[DFT (PBEsol)] MgLa₂NbO₆ (magnesium lanthanum niobium oxide) [R3̄], O-site N, 1/18 substitution: DOS near EF (about ±0.4 eV) = 0.435 states/eV per atom
[r2SCAN+rVV10] Ba₂TiFeO₆ (barium titanium iron oxide) [Fm3̄m], Ti-site Mo, 1/4 substitution: DOS near EF (about ±0.4 eV) = 0.127 states/eV per atom, spin polarization P close to the Fermi level = 91.41 %, total spin moment per cell = 18 μ_B, largest local spin magnetic moment μ_spin = 3.782 μ_B
[HSE12] Y-Rh-Ni-In compound Y₃Rh₂NiIn₃ [P31m]: DOS near EF (about ±0.4 eV) = 0.469 states/eV per atom
[r2SCAN meta-GGA] Sc-V-Au compound ScVAu₄ [P4/mmm], Au-site Ni (next to 5 Au, 4 Sc and 1 V), 1/16 substitution: DOS near EF (about ±0.4 eV) = 0.455 states/eV per atom, spin polarization P close to the Fermi level = 27.26 %, total spin moment per cell = 7.382 μ_B, largest local spin magnetic moment μ_spin = 2.205 μ_B
[DFT-LDA] Sc₆N₅ (scandium nitride) [C2/m]: DOS near EF (about ±0.4 eV) = 0.259 states/eV per atom
[LAK] rock-salt InSe [Fm-3m]: DOS near EF (about ±0.4 eV) = 0.452 states/eV per atom
[r2SCAN meta-GGA] Pd₂BiTe₃ (palladium bismuth telluride) [P3̄m1], Bi-site As, 1/6 substitution: DOS near EF (about ±0.4 eV) = 0.458 states/eV per atom
[r2SCAN meta-GGA] Nb-Sn compound Nb₄Sn₃ [I4/mmm], Sn-site Al (14-fold site), 1/15 substitution: DOS near EF (about ±0.4 eV) = 0.535 states/eV per atom
[r2SCAN+rVV10] Zr-Ir-Pd compound ZrIr₂Pd [P4/mmm], Zr-site Hf, 1/8 substitution: DOS near EF (about ±0.4 eV) = 0.646 states/eV per atom
[HSE06 hybrid DFT] SrMgIrO₆ (strontium magnesium iridium oxide) [P312], neutral O vacancy defect, 27-atom host supercell (remark: doubtful: the run may have ended in a false, metastable or unconverged electronic or spin state): DOS near EF (about ±0.4 eV) = 0.293 states/eV per atom
[v2-sregTM] GeS [Amm2], Ge-site Sb (4-fold site), 1/12 substitution: DOS near EF (about ±0.4 eV) = 0.155 states/eV per atom
[optB88-vdW] Ti6InSb2 [P-62m], Bi substituting for Sb, 25% Bi: DOS near EF (about ±0.4 eV) = 0.852 states/eV per atom
[PBEsol+SOC] HfMoO₄ (hafnium molybdenum oxide) [Cmmm], neutral Hf vacancy defect, 24-atom host supercell: DOS near EF (about ±0.4 eV) = 0.234 states/eV per atom, total spin moment per cell = 3.993 μ_B, largest local spin magnetic moment μ_spin = 0.906 μ_B, largest absolute orbital contribution to an atom's magnetic moment = 0.056 μ_B
[DFT (PBEsol)] C11b Ti₂Pd, Ti-site Mn, 1/18 substitution: DOS near EF (about ±0.4 eV) = 0.854 states/eV per atom, spin polarization P close to the Fermi level = 5.70 %, largest local spin magnetic moment μ_spin = 2.957 μ_B
[HSE06 hybrid DFT] Ge5Si7C4 [P1], neutral Ge vacancy (site 1 of 5), 32-atom cell: DOS near EF (about ±0.4 eV) = 0.135 states/eV per atom
[HSE06 hybrid DFT] Fe-Co-Pd compound Fe₄Co₃Pd [I4/mmm], Co-site Ru (next to 4 Co and 8 Fe), 1/12 substitution: DOS near EF (about ±0.4 eV) = 0.258 states/eV per atom, spin polarization P close to the Fermi level = -13.14 %, total spin moment per cell = 73.74 μ_B, largest local spin magnetic moment μ_spin = 3.380 μ_B
[r2SCAN+rVV10] Ru-Ir compound RuIr₇ [Fm3̄m], Ir-site Ni (next to 12 Ir), 1/28 substitution: DOS near EF (about ±0.4 eV) = 0.926 states/eV per atom
[MS0] Zr-Ru-Al compound Zr₅Ru₆Al [Immm], neutral Zr vacancy defect (site 3 of 3), 24-atom host supercell: DOS near EF (about ±0.4 eV) = 0.533 states/eV per atom
[HSE06 hybrid DFT] Ba-Sr-Ag compound Ba₂SrAg [R3m], neutral Ba vacancy defect (3-fold site), 28-atom host supercell: DOS near EF (about ±0.4 eV) = 1.023 states/eV per atom
[MS-PBEl] Sn₃Si₈C₃ [Cm]: DOS near EF (about ±0.4 eV) = 0.179 states/eV per atom
[HISS] Sr2Cu3Se2O2 [I4/mmm], neutral Cu vacancy (4-fold site), 36-atom cell (remark: doubtful: a missing or small moment may come from starting with too little spin, or none): DOS near EF (about ±0.4 eV) = 0.162 states/eV per atom
[vdW-DF-cx] IrO₂ (iridium oxide) [Pa3̄], O-site Br, 6.25% Br substitution: DOS near EF (about ±0.4 eV) = 0.627 states/eV per atom
[WC] Cr-Mn-Al compound CrMn₂Al [P4/mmm], Al-site Ga, 25% Ga substitution (remark: doubtful): DOS near EF (about ±0.4 eV) = 1.219 states/eV per atom, spin polarization P close to the Fermi level = -27.28 %, total spin moment per cell = 12.72 μ_B, largest local spin magnetic moment μ_spin = 2.852 μ_B
[HSE06 hybrid DFT] Mg2LaPt2 [P4/mmm], neutral Mg vacancy, 30-atom cell: DOS near EF (about ±0.4 eV) = 0.416 states/eV per atom
[revTPSS] ZrMoCN [P3], Zr-site Sn (3-fold site), 1/9 substitution: DOS near EF (about ±0.4 eV) = 0.409 states/eV per atom
[DFT (PBEsol)] Mg3Y2Cu [P63/mmc], Mn substituting for Mg, 5.56% Mn: DOS near EF (about ±0.4 eV) = 1.009 states/eV per atom, spin polarization P close to the Fermi level = -6.28 %, total spin moment per cell = 2.411 μ_B, largest local spin magnetic moment μ_spin = 3.361 μ_B
[WC] W4Ni3 [P1]: DOS near EF (about ±0.4 eV) = 0.905 states/eV per atom
[HSE06 hybrid DFT] Sr-Mg-Al compound Sr₄Mg₃Al [P4/mmm], neutral Sr vacancy defect (8-fold site), 32-atom host supercell: DOS near EF (about ±0.4 eV) = 0.694 states/eV per atom
[EV93] LaCr₆S₈ (lanthanum chromium sulfide) [R3̄]: DOS near EF (about ±0.4 eV) = 0.535 states/eV per atom
[r2SCAN meta-GGA] TiMn12 [C2/m]: DOS near EF (about ±0.4 eV) = 1.268 states/eV per atom
[r2SCAN meta-GGA] Ta-Ga compound Ta₆Ga₅ [P6₃/mmc]: DOS near EF (about ±0.4 eV) = 0.388 states/eV per atom
[r2SCAN+SOC] Zr₂Al₂Si₂C₅ [R3̄m]: DOS near EF (about ±0.4 eV) = 0.127 states/eV per atom